Formula; Space group; Case; Functional; Remark; Result
B₂Rh₂Sr(010) slab; Fddd, no. 70; B termination above SrRh₂; r²SCAN; -; tensile surface stress averaged over directions 2.3 N/m
KC₆O₃NH₂Cl₂; P1̄, no. 2; K diffusing interstitially, ion charge: 1, path: the easiest; r2SCAN+rVV10 on a learned potential's paths; -; migration barrier 0.45 eV
monoclinic HfO2; P21/c; Lu on Hf's site next to N on O's site; r²SCAN; -; binding energy (positive if they attract) (Lu_Hf(-1) + N_O(-1) → Lu_Hf–N_O(-2)) -0.38 eV
NASICON-type AgO₁₂P₃Sn₂(011̄2) slab; -; half a layer of AgO₂ termination above PO₂, from the bulk band edges; r²SCAN; -; electron affinity 4.80 eV
Mg2NbN3; C2/c; Ti on Nb's site; r2SCAN with HSE06 band edges; further charges may be stable; "unpaired electrons (charge 0) 1; unpaired electrons (charge -1) 0.00"
cubic Hf3N4; I-43d; neutral Hf vacancy, Hf-rich; r²SCAN; -; formation energy 8.40 eV
ZB InP; -; Hᵢ-Si_In complex; HSE; -; "binding energy (positive if they attract) (Si_In(+1) + H_i(+1) → Si_In–H_i(+2)) -0.16 eV; binding energy (positive if they attract) (Si_In(+1) + H_i(-1) → Si_In–H_i(0)) 0.95 eV"
Ge₂Mn₂Y(001) slab; I4/mmm, no. 139; Y termination above Ge and 2 Mn and, on the other side, Ge termination above 2 Mn; r²SCAN; -; "mean surface energy 1.48 J/m²; mean tensile surface stress averaged over directions -0.1 N/m"